Calculated properties

UPtSn [P$\bar{6}$2m]
functional: GGA-PBEsol
density of states within about 0.2 eV of the Fermi level: 2.411 states/eV per atom
spin polarisation near the Fermi level: 72.35 %
largest spin moment on one atom: 2.200 μB

ZrW$_2$S$_4$Se$_2$ [P$\bar{3}$m1]
functional: HSE06
density of states within about 0.2 eV of the Fermi level: 0.181 states/eV per atom

NiAg6 [R-3m], on the lattice of PdAg6
functional: OFR2
density of states within about 0.2 eV of the Fermi level: 0.388 states/eV per atom

Ti$_4$MoGeSi$_2$ [Imm2], ε$_{biax}$ = +2.4% in the (001) plane, all other strains zero
functional: HSE06
density of states within about 0.2 eV of the Fermi level: 0.459 states/eV per atom
energy relative to the unstrained cell: 17.05 meV/atom
mean in-plane stress, positive in tension: 7.253 GPa

YbScRh$_2$Te$_2$ [P$\bar{4}$m2]
functional: GGA-PBEsol
remark: doubtful: two programs disagree under PBEsol
density of states within about 0.2 eV of the Fermi level: 0.570 states/eV per atom

Sc$_2$C [P$\bar{3}$m1]
functional: MN15-L
density of states within about 0.2 eV of the Fermi level: 0.725 states/eV per atom
mean Fermi velocity: 2.305 10⁵ m/s

Pd$_2$Pb$_3$ [P6$_3$/mmc]
functional: r²SCAN
density of states within about 0.2 eV of the Fermi level: 0.375 states/eV per atom
shear modulus (Hill average): 21.31 GPa
Young's modulus (Hill average): 58.59 GPa
elastic constant C11: 97.81 GPa
elastic constant C12: 64.37 GPa
elastic constant C13: 67.36 GPa

KTlRuF$_6$ [F$\bar{4}$3m]
functional: r²SCAN
remark: doubtful: the average over energy may be far from the value at the Fermi level itself, and can even change the other way
density of states within about 0.2 eV of the Fermi level: 0.879 states/eV per atom

Ca$_2$Ag [P$\bar{6}$2m]
functional: BLYP
remark: doubtful
density of states within about 0.2 eV of the Fermi level: 0.776 states/eV per atom

Y$_4$Sb$_3$Te [Pmm2]
functional: HSE06
density of states within about 0.2 eV of the Fermi level: 0.254 states/eV per atom

Y4IrS3 [Cmmm]
functional: optB88-vdW
density of states within about 0.2 eV of the Fermi level: 0.656 states/eV per atom

RhSn [C2/m]
functional: TPSS
density of states within about 0.2 eV of the Fermi level: 0.268 states/eV per atom
mean Fermi velocity: 4.537 10⁵ m/s

Ti$_3$Co$_4$Ag [P3m1]
functional: LDA
density of states within about 0.2 eV of the Fermi level: 1.314 states/eV per atom
spin polarisation near the Fermi level: -39.50 %
largest spin moment on one atom: 1.623 μB

Sc3InO [Pm-3m], +1% uniaxial strain along [111]
functional: r²SCAN
density of states within about 0.2 eV of the Fermi level: 0.669 states/eV per atom
energy relative to the unstrained cell: 0.891 meV/atom
uniaxial stress, positive in tension: 1.690 GPa

LaMnTiPb$_2$ [I$\bar{4}$m2]
functional: GGA-PBEsol
remark: not the ground state; doubtful
density of states within about 0.2 eV of the Fermi level: 0.886 states/eV per atom
spin polarisation near the Fermi level: -15.57 %
largest spin moment on one atom: 3.242 μB
magnetocrystalline anisotropy (positive for an easy axis): 0.359 meV/atom
magnetocrystalline anisotropy per volume (positive for an easy axis): 2.397 MJ/m³
orbital moment of the most magnetic element: 0.041 μB

FeCr2SnO6 [R3]
functional: r²SCAN
density of states within about 0.2 eV of the Fermi level: 0.497 states/eV per atom
spin polarisation near the Fermi level: 100 %
largest spin moment on one atom: 3.696 μB

BaFeGeO6 [P312]
functional: PBEsol+SOC
density of states within about 0.2 eV of the Fermi level: 0.470 states/eV per atom
largest spin moment on one atom: 1.839 μB
largest orbital moment on one atom, in size: 0.002 μB

GaBiSe$_4$ [Cmmm]
functional: SCAN+rVV10
remark: doubtful: it relaxed to a cell whose proportions differ from the given one's by over 8%
density of states within about 0.2 eV of the Fermi level: 0.696 states/eV per atom

Ta$_2$Cr$_3$C$_2$N$_3$ [P3m1], with the lattice vectors of Ta$_2$Mo$_3$C$_2$N$_3$
functional: vdW-DF3-opt2
density of states within about 0.2 eV of the Fermi level: 0.345 states/eV per atom

W4IrPt3 [Fmm2], +1.6% uniaxial strain along [010], other dimensions held
functional: BEEF-vdW
density of states within about 0.2 eV of the Fermi level: 0.597 states/eV per atom

PdRu$_6$ [R$\bar{3}$m]
functional: HSE06
density of states within about 0.2 eV of the Fermi level: 0.848 states/eV per atom

W$_2$Pt$_4$Ni$_3$ [C2/m]
functional: HSE06
density of states within about 0.2 eV of the Fermi level: 0.348 states/eV per atom

Pt$_2$ZnGe$_2$ [P$\bar{3}$m1], 8 GPa
functional: r²SCAN
density of states within about 0.2 eV of the Fermi level: 0.369 states/eV per atom
elastic constant C11: 134.4 GPa
elastic constant C12: 246.8 GPa
elastic constant C13: 157.7 GPa
elastic constant C33: 238.1 GPa
elastic constant C44: 36.52 GPa

MnRh$_2$In [P4/mmm], (001)-plane biaxial strain: -2%
functional: WC
density of states within about 0.2 eV of the Fermi level: 0.646 states/eV per atom
mean Fermi velocity: 2.579 10⁵ m/s
spin polarisation near the Fermi level: 71.25 %
largest spin moment on one atom: 3.600 μB